r²SCAN run on La2FeIr4Sn3 (space group P-4m2) finished: lowest zone-centre optic mode frequency (negative when imaginary) = 41.07 1/cm
LDA run on Hf₂KCl₆ (space group #162) finished: lowest zone-centre optic mode frequency (negative when imaginary) = -103.7 1/cm
PBEsol run on Zn₃Mg₃Se₅Te (space group #156) finished: lowest zone-centre optic mode frequency (negative when imaginary) = 19.40 1/cm
SevenNet-0 (machine-learned potential) run on CuNi₄La₂Si₃ (space group #115) finished: lowest zone-centre optic mode frequency (negative when imaginary) = 44.64 1/cm